monoclinic potassium tetrachloroaurate in P2_1/c, No. 14, neutral Au interstitial, pure-element reservoirs, 24-atom supercell by MS2 (remark: doubtful: it includes the strain energy of another functional's geometry) -> formation energy 1.23 eV
rhombohedral Hg1 In1 in R-3m, No. 166, neutral interstitial N, 32-atom supercell, Hg-rich conditions by PBE (remark: doubtful) -> formation energy 1.45 eV
GaAl5P3As3 in P3m1, neutral P interstitial, 48-atom cell, from the pure elements by PBEsol (remark: doubtful: it includes the strain energy of another functional's geometry) -> formation energy 3.09 eV
rock salt zinc oxide, neutral vacant Zn site, 32-atom supercell, Zn-rich conditions by LDA (remark: doubtful: it includes the strain energy of another functional's geometry) -> formation energy 3.90 eV
tetragonal silicon disulfide in I-42d, No. 122, neutral vacant S site, 24-atom supercell, Si-rich conditions by r2SCAN -> formation energy 1.41 eV
ZrTi3O8 in Cmmm, neutral Ti vacancy (site 2 of 2), 24-atom cell, from the pure elements by MACE-MPA-0+D3(BJ) (machine-learned potential) -> formation energy 14.77 eV
tetragonal ordered Hf0.25Zr0.25Ti0.5O2 in I-4m2, No. 119, neutral Zr antisite on the Ti site (site 2 of 2), pure-element reservoirs, 36-atom supercell by MACE-MPA-0 (machine-learned potential) -> formation energy 0.85 eV
BaSr4 in R-3m, neutral Sr vacancy (next to 3 Ba and 9 Sr), 35-atom cell, Sr-rich by SevenNet-l3i5 (machine-learned potential) -> formation energy 0.17 eV
YN in F-43m, neutral N interstitial, 32-atom cell, Y-rich by SevenNet-0 (machine-learned potential) -> formation energy 4.53 eV
Cu2InGaO4 in P-3m1, neutral O interstitial, 32-atom cell, from the pure elements by MACE-MPA-0 (machine-learned potential) -> formation energy -0.33 eV
orthorhombic Ge3 Si3 Sn1 in Imm2, No. 44, neutral vacant Ge site (site 3 of 6), pure-element reservoirs, 28-atom supercell by WC (remark: doubtful: it includes the strain energy of another functional's geometry) -> formation energy 2.93 eV
orthorhombic ordered Sc0.75In0.25N in Cmmm, No. 65, neutral vacant N site (next to 2 In and 4 Sc), pure-element reservoirs, 32-atom supercell by MACE-MPA-0 (machine-learned potential) -> formation energy 2.50 eV
Al2NP in R3m, neutral P-on-Al antisite (4-fold site), 28-atom cell, from the pure elements by PBEsol -> formation energy 1.63 eV
hexagonal magnesium sulfide in P6_3mc, No. 186, neutral vacant S site (site 2 of 2), 32-atom supercell, S-rich conditions by PBE+D3 (remark: doubtful: it includes the strain energy of another functional's geometry) -> formation energy 4.59 eV
monoclinic ordered Sc0.6In0.4N in C2/m, No. 12, neutral vacant Sc site (site 1 of 2), pure-element reservoirs, 30-atom supercell by MACE-MPA-0+D3(BJ) (machine-learned potential) -> formation energy 6.90 eV
chalcopyrite CuBS2, neutral B antisite on the Cu site, pure-element reservoirs, 32-atom supercell by r2SCAN -> formation energy 4.72 eV
trigonal Mo1 S1 Se3 Ti1 in P3m1, No. 156, neutral vacant S site, pure-element reservoirs, 24-atom supercell by LDA (remark: doubtful: it includes the strain energy of another functional's geometry) -> formation energy 3.97 eV
zinc blende ZnS in F-43m, No. 216, neutral interstitial O, pure-element reservoirs, 32-atom supercell by PBEsol -> formation energy 0.21 eV
trigonal Ge2 Sb1 Sc1 Te5 in P3m1, No. 156, neutral vacant Sc site, pure-element reservoirs, 36-atom supercell by LDA (remark: doubtful: it includes the strain energy of another functional's geometry) -> formation energy 4.62 eV
orthorhombic silicon carbide in Amm2, No. 38, neutral interstitial H, 32-atom supercell at +3% equibiaxial strain in (001) of the ordered lattice, silicon-rich environment by PET-OMAD-S (machine-learned potential) -> formation energy 0.73 eV
monoclinic Al2 Ga1 N3 in Cm, No. 8, neutral vacant N site (site 2 of 6), pure-element reservoirs, 36-atom supercell by PBE (remark: doubtful: it includes the strain energy of another functional's geometry) -> formation energy 5.67 eV
Ga2SeS in P3m1, neutral Se vacancy (site 1 of 4), 48-atom cell, from the pure elements by SevenNet-0+D3(BJ) (machine-learned potential) -> formation energy 2.03 eV
monoclinic ordered Sc0.8In0.2N in C2/m, No. 12, neutral vacant N site (next to 2 In and 4 Sc), pure-element reservoirs, 30-atom supercell by PBE -> formation energy 2.12 eV
Ga5ScN6 in R3, neutral N interstitial, 24-atom cell, from the pure elements by r2SCAN -> formation energy 3.34 eV